Simulation summary

Calculations on polar orthorhombic (Pca21) HfO2 with Mg on 6.25% of the cation sites and Mo on 6.25% of the cation sites (stress-free, one quasi-random Hf28Mg2Mo2O64 cell) with r2SCAN+rVV10 yield an average transverse effective charge Z*T of Mg of 2.36 e, an average transverse effective charge Z*T of Hf of 5.24 e, an average transverse effective charge Z*T of Mo of 6.25 e and an average transverse effective charge Z*T of O of -2.56 e.